compound; system; method; remark; electron affinity χ [eV]
antimony sulfide; two-dimensional crystal; DFT (r2SCAN); -; 4.08
zirconium(IV) sulfide; two-dimensional crystal, +0.75% uniaxial strain along a shortest lattice vector; hybrid DFT (HSE06); -; 5.09
W3S5Te; two-dimensional crystal; DFT (LDA); doubtful; 3.24
GeWTe3; two-dimensional crystal; DFT (PBE); -; 4.18
ordered Hf0.5Zr0.5SnS4; two-dimensional crystal; hybrid DFT (HSE06); -; 5.07
molybdenum(VI) oxide; two-dimensional crystal; HSE06@PBE; -; 6.12
boron phosphide; two-dimensional crystal; DFT (r2SCAN); -; 4.18
BSb; sheet, +3.6% biaxial strain in its plane; hybrid DFT (HSE06); -; 4.22
Bi2Se3; sheet; PBE+D4; -; 4.99
ScTeCl; sheet, +2% uniaxial strain along a shortest lattice vector, other dimensions held; DFT (PBEsol); -; 4.94
ZrSSe; two-dimensional crystal, on the lattice of PtSSe; WC; doubtful; 5.40
CrPCl; two-dimensional crystal, +3% uniaxial strain in its plane, at right angles to a shortest lattice vector, other dimensions held; DFT (PBEsol); doubtful; 5.38
BiSb3Te6; sheet, +0.5% biaxial strain in its plane; PBEsol+D3(BJ); -; 4.40
GeSb2Se2Te2; two-dimensional crystal, +1.5% uniaxial strain along a shortest lattice vector; r2SCAN+SOC; doubtful; 5.85
Al6Se5S; two-dimensional crystal; DFT (PBE); -; 3.87
ordered In0.5Ga0.5Se0.25S0.25Te0.5; two-dimensional crystal; PBEsol+D3(BJ); doubtful; 3.97
germanium monoselenide; two-dimensional crystal, +3% uniaxial strain along a shortest lattice vector, other dimensions held; DFT (PBEsol); -; 3.64
gallium(III) arsenide; two-dimensional crystal; DFT (r2SCAN); -; 4.76
Sc2Se2Te; two-dimensional crystal; PBE+SOC; -; 4.59
BiSbSeTe2; two-dimensional crystal; TPSS; doubtful; 4.46
SnS2; sheet; DFT (PBEsol); -; 5.32
Bi2Te2Se; two-dimensional crystal, +1.5% biaxial strain in its plane; DFT (LDA); -; 4.99
GeSnS2Se2; sheet; DFT (PBEsol); -; 5.51
BaBrI; sheet; PBE+D3(BJ); doubtful; 2.69
lead(II) selenide; two-dimensional crystal; DFT (PBEsol); -; 3.27
nickel(II) iodide; two-dimensional crystal; TPSS; -; 4.83
ordered Sb2S1.5Se0.5Te; two-dimensional crystal, +4% uniaxial strain along a shortest lattice vector, other dimensions held; hybrid DFT (HSE06); doubtful; 4.75
germanium monosulfide; two-dimensional crystal; DFT (PBE); doubtful: it relaxed to a cell whose proportions differ from the given one's by over 8%; 3.35
CdP2SnS6; two-dimensional crystal; hybrid DFT (HSE06); -; 3.46
Hf2SSe3; sheet; DFT (PBEsol); -; 5.13
ordered In0.5Ga0.5S0.5Se0.5; two-dimensional crystal, +0.5% biaxial strain in its plane; HSE06@PBE; -; 4.32
ordered In0.75Ga0.25Te0.5Se0.5; two-dimensional crystal, -1% uniaxial strain in its plane, at right angles to a shortest lattice vector; DFT (PBEsol); doubtful; 4.35